Computed values

* Al1 Ga1 In1 Sb3 (Cm): DFT (PBEsol) average nearest-neighbor distance at the 4-coordinate Sb site 2.714 Å
* Al1 As1 In2 Sb2 (P3m1), at 2 GPa: DFT (PBE) cell volume per atom 30.9 Å3/atom